DFT results

compound & symmetry & system & functional & density of states within about 0.4 eV of the Fermi level [states/eV per atom] \\
\hline
HfSe4Ta & - & nanosheet & DFT-r2SCAN & 0.352 \\
Ge2MoSi2W & P4mm & - & rev-vdW-DF2 & 0.189 \\